Simulation summary

HSE06@PBE gives Mo2AlKO8 in P-3m1, no. 164 ((0001)-plane biaxial strain: +2.4%) a calculated band-gap energy of 5.63 eV.